Calculated properties

With Meep, on r2SCAN, we obtain for La6Al14Sn18Ge2Sb19 (space group P-3m1) a 365 nm extinction ratio as a wire-grid polarizer of 49.3 dB and a wire-grid polarizer transmittance at 365 nm of 60 %.

Calculations on Os2IrAl4 (space group No. 139) with Meep, on r2SCAN yield a 365 nm extinction ratio as a wire-grid polarizer of 36.3 dB and a wire-grid polarizer transmittance at 365 nm of 62 %.

With Meep, on r2SCAN with the gap of HSE06, we obtain for Ag3SnGe4P6 (space group No. 121) a 365 nm extinction ratio as a wire-grid polarizer of 57.3 dB and a wire-grid polarizer transmittance at 365 nm of 57 %.

With Meep, on r2SCAN with the gap of HSE06, we obtain for LiScNiSi (space group No. 216) a 365 nm extinction ratio as a wire-grid polarizer of 39.3 dB and a wire-grid polarizer transmittance at 365 nm of 62 %.

Calculations on TaNbMoSi6 (space group No. 21) with Meep, on r2SCAN (remark: a lower bound) yield a 365 nm extinction ratio as a wire-grid polarizer of 67.6 dB.

Calculations on WNiB (space group Pnma) with Meep, on r2SCAN yield a 365 nm extinction ratio as a wire-grid polarizer of 37.6 dB and a wire-grid polarizer transmittance at 365 nm of 64 %.

Calculations on 2H-molybdenum(IV) selenide (space group No. 194) with Meep, on r2SCAN+rVV10 with the gap of HSE06 yield a 365 nm extinction ratio as a wire-grid polarizer of 39.4 dB and a wire-grid polarizer transmittance at 365 nm of 62 %.

Calculations on RuGaAl (space group No. 43) with Meep, on r2SCAN with the gap of HSE06 yield a 365 nm extinction ratio as a wire-grid polarizer of 45.4 dB and a wire-grid polarizer transmittance at 365 nm of 61 %.

With Meep, on r2SCAN, we obtain for Sc3Ru4Sn (space group P4/mmm) a 365 nm extinction ratio as a wire-grid polarizer of 43.6 dB and a wire-grid polarizer transmittance at 365 nm of 62 %.

Calculations on hexavanadium tridecaoxide (space group No. 12) (gap: HSE06, wavelength: 365, period: 100, width: 30, height: 150) with Meep, on r2SCAN+U yield a 365 nm extinction ratio as a wire-grid polarizer of 9.3 dB and a wire-grid polarizer transmittance at 365 nm of 80 %.

Calculations on GaAlSb2 (space group No. 122) with Meep, on r2SCAN with the gap of HSE06 yield a 365 nm extinction ratio as a wire-grid polarizer of 32.7 dB and a wire-grid polarizer transmittance at 365 nm of 60 %.

Calculations on TiB12 (space group Fm-3m) with Meep, on r2SCAN yield a 365 nm extinction ratio as a wire-grid polarizer of 32.5 dB and a wire-grid polarizer transmittance at 365 nm of 64 %.

With Meep, on r2SCAN, we obtain for Zr2RhIr3Zn2 (space group No. 224) a 365 nm extinction ratio as a wire-grid polarizer of 41.7 dB and a wire-grid polarizer transmittance at 365 nm of 62 %.

With Meep, on r2SCAN, we obtain for InGaAl2Bi3As (space group No. 8) a 365 nm extinction ratio as a wire-grid polarizer of 56.8 dB and a wire-grid polarizer transmittance at 365 nm of 59 %.

Calculations on CdSb2Se2S2 (space group No. 62) with Meep, on r2SCAN+D4 with the gap of HSE06 yield a 365 nm extinction ratio as a wire-grid polarizer of 36.8 dB and a wire-grid polarizer transmittance at 365 nm of 63 %.

With an index that was given by hand, we obtain for ScHfPt2SnBi (space group No. 115) (gap: HSE06, wavelength: 365, period: 100, width: 30, height: 150) (remark: a lower bound, with an index that was given by hand) a 365 nm extinction ratio as a wire-grid polarizer of 67.6 dB.

Calculations on LuScPt2Sb2 (space group P-4m2) with Meep, on r2SCAN with the gap of HSE06 yield a 365 nm extinction ratio as a wire-grid polarizer of 39.6 dB and a wire-grid polarizer transmittance at 365 nm of 63 %.

With Meep, on r2SCAN, we obtain for Ruddlesden–Popper Sr4V3O10 a 365 nm extinction ratio as a wire-grid polarizer of 9.8 dB and a wire-grid polarizer transmittance at 365 nm of 76 %.

With Meep, on r2SCAN+rVV10 with the gap of HSE06, we obtain for ZnRu2Te5 (space group No. 44) a 365 nm extinction ratio as a wire-grid polarizer of 48.5 dB and a wire-grid polarizer transmittance at 365 nm of 60 %.

With Meep, on r2SCAN, we obtain for Hf2Ni4Cu (space group No. 12) a 365 nm extinction ratio as a wire-grid polarizer of 36.3 dB and a wire-grid polarizer transmittance at 365 nm of 64 %.

With Meep, on r2SCAN, we obtain for LaRu2Si2 (space group I4/mmm) a 365 nm extinction ratio as a wire-grid polarizer of 25.5 dB and a wire-grid polarizer transmittance at 365 nm of 66 %.

With Meep, on r2SCAN with the gap of HSE06, we obtain for Ba6Pb10Zr5O16S10 (space group I4/mmm) a 365 nm extinction ratio as a wire-grid polarizer of 40.9 dB and a wire-grid polarizer transmittance at 365 nm of 61 %.

With Meep, on r2SCAN with the gap of HSE06, we obtain for Hf4Ti2RhIr5Bi2Sb4 (space group No. 115) a 365 nm extinction ratio as a wire-grid polarizer of 52.8 dB and a wire-grid polarizer transmittance at 365 nm of 56 %.

With Meep, on r2SCAN, we obtain for Re4Os2Ir (space group No. 11) a 365 nm extinction ratio as a wire-grid polarizer of 46.2 dB and a wire-grid polarizer transmittance at 365 nm of 61 %.

Calculations on ε-dititanium nitride (space group No. 136) with Meep, on r2SCAN yield a 365 nm extinction ratio as a wire-grid polarizer of 24.9 dB and a wire-grid polarizer transmittance at 365 nm of 65 %.

With Meep, on r2SCAN with the gap of HSE06, we obtain for Lu2In2Te3Se (space group No. 166) a 365 nm extinction ratio as a wire-grid polarizer of 41.3 dB and a wire-grid polarizer transmittance at 365 nm of 52 %.

Calculations on SrCa3Si4 (space group No. 25) with Meep, on r2SCAN yield a 365 nm extinction ratio as a wire-grid polarizer of 31.6 dB and a wire-grid polarizer transmittance at 365 nm of 65 %.

Calculations on Ni4Ru2Rh (space group No. 139) (gap: HSE06, wavelength: 365, period: 100, width: 30, height: 150) with an index that was given by hand (remark: with an index that was given by hand) yield a 365 nm extinction ratio as a wire-grid polarizer of 43.4 dB, a wire-grid polarizer transmittance at 365 nm of 62 %, a refractive index n of the film at 365 nm of 3.49 and an optical constant k of the film at 365 nm of 2.86.

Calculations on Sr2In3GaAs4 (space group No. 156) with Meep, on r2SCAN with the gap of HSE06 yield a 365 nm extinction ratio as a wire-grid polarizer of 62.2 dB and a wire-grid polarizer transmittance at 365 nm of 58 %.

With Meep, on r2SCAN, we obtain for Mo4Al3Ge5 (space group No. 1) a 365 nm extinction ratio as a wire-grid polarizer of 58.6 dB and a wire-grid polarizer transmittance at 365 nm of 58 %.

Calculations on Bi5Ge2O12 (space group No. 12) with Meep, on r2SCAN yield a 365 nm extinction ratio as a wire-grid polarizer of 4.8 dB and a wire-grid polarizer transmittance at 365 nm of 88 %.

With Meep, on r2SCAN, we obtain for Gd3ScO (space group No. 221) a 365 nm extinction ratio as a wire-grid polarizer of 19.0 dB and a wire-grid polarizer transmittance at 365 nm of 63 %.